[r²SCAN molecular dynamics] carborundum [F-43m], PKA on the C sublattice, 184-atom simulation box at 0 K, individual trajectory at recoil energy 29.7 eV, 4 bonded Si neighbours, impulse along [-0.08 -1 -0.75] at 33° to the direction towards one of them, C atom 3.0 Å forward along the recoil axis and 0.5 Å off it: recoil atom kinetic energy after 270.43 fs = 0.07 eV, recoil atom kinetic energy after 404.94 fs = 0.20 eV